Simulation summary

Re3P4 (space group P-1); r²SCAN+SOC; average DOS within approximately ±0.4 eV of the Fermi level: 0.384 states/eV per atom
VTaO₅ (space group Pnma, No. 62), Hf-on-vanadium substitution (Hf_V), 1 out of 4; r2SCAN; M_tot per cell: 1 μ_B; max. atomic spin moment ms: 0.231 μ_B
orthorhombic PdSe₂ (space group Pbca, No. 61), Hf-on-Pd substitution (HfPd), 1 out of 8; r2SCAN (remark: doubtful); ΔE_sub: -1.62 eV
ordered Ba₀.₅Ca₀.₅GaSi (space group P6₃/mmc, No. 194); r²SCAN+SOC; average DOS within approximately ±0.4 eV of the Fermi level: 0.366 states/eV per atom
AgPt₂B (space group P2₁/m, No. 11); HSE06 (remark: doubtful: it includes the strain energy of another functional's geometry); formation enthalpy: -0.27 eV atom⁻¹
Ru₂CoNb₃Si₃ (space group Amm2, No. 38); MACE-MPA-0 (machine-learned potential); G_Hill: 92.11 GPa; Young's modulus (Voigt–Reuss–Hill average): 241.2 GPa; highest phonon frequency at q = 0 for the cell used in the calculation: 408.4 cm-1; Poisson's ratio (Voigt–Reuss–Hill average): 0.310; vL (polycrystal): 6.446 km s⁻¹; speed of sound (shear waves, polycrystal): 3.385 km s⁻¹
TlCs₂Sb (space group P2₁/m, No. 11), (010) face, 7.1 Å thin film; HSE06; IP: 2.41 eV
Zn₂Ag₆Au, (110) surface slab, roughly 11 angstroms thick, using the ordered phase's crystallographic axes, outermost silver atoms replaced by indium; HSE06; computed Eg: 0.00 eV